ScY<sub>2</sub>N<sub>3</sub> (space group P-3m1) was studied in DFT-HSE06, where its volume equals 13.4 Å3/atom.
Within r²SCAN with independent particles and HSE06's gap, where absorption reaches 1 per μm, Na<sub>2</sub>WO<sub>4</sub> (sodium tungstate) (space group Fd-3m) (gap: HSE06, wavelength: 589, thickness: 500) is found to have an E(α = 1 μm⁻¹) of 6.79 eV.